Cd4SSe2Te in P3m1 / r2SCAN / volume per atom: 29.5 Å^3/atom
TaSi in Pnma, No. 62 / PBEsol / volume per atom: 15.1 Å^3/atom
BiSbNb2Cl16 in C2, No. 5, +1% uniaxial strain along [010] / PBE+D3(BJ) / calculated bandgap energy: 1.56 eV
ordered W0.75Mo0.25Si2 in C2/m, No. 12 / LDA / density of electronic states g(E) within roughly 0.4 eV on either side of the Fermi level: 0.130 states/eV per atom